Calculated properties

Crystal  Symmetry  Case  Functional  Remark  Result
clean Rh(111) surface  -  Mo atom (bonded to 6 F, and to Rh of the surface) of intact adsorbed MoF6, coverage 1.01 per nm²  RPBE ΔSCF on r²SCAN+rVV10 geometries  its lab check passed, but had no case like this; its calibration, in a metal, may not carry over; less sure for a transition metal in a compound  Mo 3d5/2 core-level binding energy relative to EF (calibrated against one experimental peak) 230.66 eV
Ag adatom at a close-packed Cu(100) step  -  -  DFT-PBEsol  -  relative energy of the lower-edge step site (terrace = 0) -0.391 eV
Si dangling bond (backed by two Si and one O) with added F near the interface of HfO2/SiO2 on Si(001) (model 2)  -  0.6 Å into the Si from interface 4, the lower (001) face of Si against SiO2  hybrid DFT (HSE06)  one site in one model; the site was built around H, so may be tight; a lower structure may be missing; not checked against measurements  fluorine binding energy (positive when bound, relative to the free atom) for a charge-conserving reaction at q = 0 6.19 eV; fluorine binding energy referenced to the free atom for a Fermi level at the silicon valence band edge (positive when bound) 5.99 eV; fluorine binding energy referenced to the free atom for a Fermi level in the middle of the silicon band gap (positive when bound) 6.19 eV; binding energy relative to an isolated F atom with the Fermi level at the Si conduction band minimum (positive = bound) 6.19 eV
reaction between surface-bound Ta(NH)Br4 and one hydrogen adatom to give Ta(NH)Br3 and HBr, both adsorbed, on the N-terminated (10-11) face of epsilon-phase TaN  -  -  harmonic transition-state theory on optB88-vdW//rev-vdW-DF2  the same calculation in rev-vdW-DF2 missed its lab check on barriers; only an estimate, as no saddle converged  log10 of the site-normalized forward rate constant in s⁻¹ at unit coverages, 200 °C -5.4; log10 of the site-normalized forward rate constant in s⁻¹ at unit coverages, 300 °C -2.2; log10 of the site-normalized forward rate constant in s⁻¹ at unit coverages, 400 °C 0.0; log10 of the reverse rate constant in s⁻¹ at 300 °C, per site at unit coverages 12.0
hexagonal palladium silicide Pd2Si  P-62m  O(i), another low site, O next to 2 Si, 1.75 Å from the nearest ideal Si site  DFT (r2SCAN)  -  lowest of the three local vibrational mode energies of O (host atoms fixed) 21 meV; O LVM energy (middle of 3 modes, fixed host) 21 meV; ħω_max of the three O modes (fixed host) 77 meV
α-cristobalite SiO2(101) surface with 4.9 Si-H groups per nm²  -  reaction Si-H* + HfCl4 → Si-Cl* + HfHCl3, 1.63 nm² cell  HSE06-D3(BJ)//r²SCAN+rVV10  r2SCAN+rVV10 missed its lab check on barriers  reaction barrier from the adsorbed state 1.07 eV; apparent activation energy relative to the separated reactants 0.52 eV
Mo(110)/RuAl(110) interface (bcc Mo, CsCl-type RuAl)  -  listed from the bottom up, matched at 4:2 surface cells, strained by up to 2.8%, close-packed rows parallel  DFT (r2SCAN)  an idealized interface  net sheet charge density of the lower Mo (Bader partitioning) 0.7 e/nm²; net Bader charge per area σ_Bader of the upper RuAl -0.7 e/nm²
zinc blende Ge0.5Si0.5  -  Pd(Ge)  DD-RSH-CAM  a further charge may be stable; a charge may not be stable  q_min (lowest stable charge state) -2 e
Cu(vtms) adsorbed on Al-terminated θ-CuAl2(001)  -  vtms: vinyltrimethylsilane, SiC5H12  r²SCAN+rVV10//rev-vdW-DF2  the same calculation in rev-vdW-DF2 missed its lab check  E_form using solid Cu and CH4, SiH4 and H2 gases as references 2.53 eV
SnO2 (P42/mnm) with Si on 4.17% of the Sn sites (1.1×10²¹ cm⁻³)  -  periodic array of neutral dopants, at the undoped r2SCAN lattice, no spin-orbit coupling  HSE06 on r²SCAN geometries  not checked against measurements  shift caused by doping in the lowest of the levels split from the top of the valence band -0.284 eV; VBM spectral weight (lowest split component) 12 %; change in energy with doping of the next-to-lowest level arising from valence band edge splitting 0.159 eV; spectral weight in the next-to-lowest level arising from valence band edge splitting 84 %
parallel bilayer of WS2 with its upper layer shifted 1/6 of the cell's long diagonal from AbA AbA stacking  -  at +2% biaxial strain, sites lettered from the bottom, anions in capitals, AbA BcB is at 1/3  r²SCAN+rVV10  not checked against measurements  total energy relative to the AbA BcB configuration 44.59 meV per unit cell; spacing of the atomic planes bounding the van der Waals gap 3.465 angstrom; potential step (top vacuum minus bottom vacuum) -9.4 mV
a-Al2O3 with an OH site density of 7.2 sites/nm²  -  reaction C4H12NOSi* + H2O → C4H13NOSi + OH* at a full inhibitor layer of bis(dimethylamino)dimethylsilane (bound by SiMe2(NMe2)2 + H* → SiC4H12N* + C2H7N; 1.8 per nm²), 1.11 nm² cell, gas at 10 Pa  transition-state theory on r²SCAN+rVV10  this method missed its lab check on layers' densities and losses; one patch of a glass that a learned potential made; the slab has a lower form  Arrhenius Ea of the reaction from the adsorbed state at 250 °C 1.10 eV; log10 of the forward prefactor in s⁻¹ at 250 °C, with the adsorbed state as the initial state 12.9; common logarithm of the forward reaction rate coefficient (per second, from the adsorbed state) at 250 °C 2.3; log10 kr (reverse reaction, kr in s⁻¹) at 250 °C 12.9; log10 of the reaction probability at 250 °C -7.3
rutile TiO2 with 1 Hf for Ti in 8 formula units  -  (110) film clamped to the lattice of MoO2, space group Cm  DFT-PBEsol  not checked against measurements; for one orientation of the dopants  lowest optical phonon frequency at q = 0 (24-atom cell, no non-analytic correction) 49 cm⁻¹; maximum optical phonon frequency at Γ (24-atom cell, LO–TO splitting neglected) 817 cm⁻¹
Mo_5 cluster on the clean α-MoO3(010) surface  -  lowest form found, unreacted with the surface  DFT-PBEsol  the same calculation in r2SCAN+rVV10 missed its lab check; an atom lies within the surface; a larger cell may hold a lower, longer shape  Eb = [n E_adatom/slab − E_cluster/slab − (n − 1) E_slab]/n 0.34 eV; excess energy per atom relative to the bulk metal 0.93 eV; average energy per atom needed to remove all atoms of the cluster from the surface to vacuum as free atoms 6.19 eV; fragmentation energy, N → 3 + 2 atoms, both fragments adsorbed -0.92 eV
SiO2/Si0.75Ge0.25(001) strained to Si  -  Si dangling bond (backed by two Si and one O) (charge +1; 1.0 Å into the Si0.75Ge0.25 from the interface; nearest its centre are Si at 0.0 Å, O at 1.6 Å and Si at 2.3 Å) in a stack  PBEsol on HSE06 geometries  atoms' shifts narrowly missed their lab check; one small model of the interface; the alloy is an ordered stand-in  defect-induced initial-state Si 2p CLS of a single atom at 0.0 Å from the centre of the defect 1.72 eV; defect-induced initial-state O 1s CLS of a single atom at 1.6 Å from the centre of the defect 1.18 eV; initial-state ΔBE(Si 2p) due to the defect (single atom, lower ΔBE of 2 site types 2.3 Å from defect center) 0.59 eV; initial-state ΔBE(Si 2p) due to the defect (single atom, higher ΔBE of 2 site types 2.3 Å from defect center) 0.75 eV; defect-induced initial-state Si 2p CLS of a single atom at 3.2 Å from the centre of the defect 0.60 eV; defect-induced initial-state O 1s CLS of a single atom at 3.2 Å from the centre of the defect 0.52 eV
SiH3(NiPr2) on NH-covered TiN(111) (θ = 1 ML NH, next-layer N sites)  -  coverage 1.08 per nm², intact  r²SCAN+rVV10  an idealized termination  surface deformation energy 0.01 eV; distortion energy of the adsorbate, E_dist,ads 0.00 eV; interaction energy of adsorbate and substrate frozen in their adsorbed geometries -0.65 eV; nonlocal correlation contribution to the adsorption energy (dispersion) -0.49 eV